Simulation summary

Formula	System	Method	Result
gas-phase oxidative addition Ru(dmbd)(CO)2 + Si2H6 → Ru(SiH3)2(dmbd)(CO)2	dmbd: 2,3-dimethylbutadiene	ωB97X-D3(BJ)	entropy of activation at 298 K with respect to the free reactants (singlet channel, 1 bar standard state) -185.7 J/(mol K); ZPE(TS) − ΣZPE(isolated reactants) for the singlet path 7.0 kJ/mol
the gas-phase silylation CoCl2 + SiH4 → Co(SiH3)Cl + HCl	-	ωB97X-D3(BJ)	activation entropy at 298 K and 1 bar (from separated reactants, quartet path) -106.0 J/(mol K); zero-point contribution to the activation enthalpy (from separated reactants, quartet path) -5.8 kJ/mol